Computed values

[r2SCAN] tetragonal Ta4WMn5 (P4/mmm, No. 123): resistivity times mean free path along worst axis = 28.3 ×10⁻¹⁶ Ω m²
[r2SCAN] orthorhombic BaAgZn3 (Fmm2, No. 42): resistivity times mean free path along worst axis = 26.1 ×10⁻¹⁶ Ω m²
[r2SCAN] tetragonal Sr2CaRh4Sb3 (P-4m2, No. 115): resistivity times mean free path along worst axis = 27.6 ×10⁻¹⁶ Ω m²
[r2SCAN] Tb2MgGe2 (P4/mbm): resistivity times mean free path along worst axis = 47.4 ×10⁻¹⁶ Ω m²